First-principles data

DFT-LDA gives Ge4 Si1 Sn3 (P-43m) (remark: doubtful: it includes the strain energy of another functional's geometry) a formation energy referenced to the F-43m phases of SiGe and SnGe of 26.10 meV/atom.
RPBE predicts that Ge2 Si1 Sn1 (P-4m2) (remark: doubtful: it includes the strain energy of another functional's geometry) has a formation energy referenced to the F-43m phases of SiGe and SnGe of 48.20 meV/atom.